First-principles data

| compound | symmetry | measured | method | E_f [eV/atom] |
|---|---|---|---|---|
| ferric oxide | C2/m, No. 12 | Fe2O3 (α, R-3c): formation enthalpy -196.5 kcal/mol (298 K) | HSE06 hybrid DFT | -1.7 |
| lutetium niobate | I4₁/amd, No. 141 | - | HSE06 hybrid DFT | -3.1 |
| InAs | Pnnm | InAs (F-43m): formation enthalpy -58.6 kJ/mol (298 K) | r2SCAN+rVV10 | -0.3 |
| Si₃As₁₁ | Pm, No. 6 | - | r2SCAN+rVV10 | 0.0 |
| KVWO₆ | Pnma, No. 62 | - | r2SCAN meta-GGA | -2.4 |
| CsNaLi₂Lu₂O₅ | Cmcm, No. 63 | - | HSE06 hybrid DFT | -2.5 |
| Re₂Mn₃Be | Cmcm, No. 63 | - | r2SCAN meta-GGA | 0.0 |
| GaSe | P-3m1 | GaSe (phase not stated): formation enthalpy -38 kcal/mol (298 K) | vdW-DF-cx | -0.5 |